Simulation summary

formula; symmetry; theory; average volume per atom [Å³/atom]
ordered In0.4Al0.6Sb; R3m; PET-OMat-S (machine-learned potential); 32.6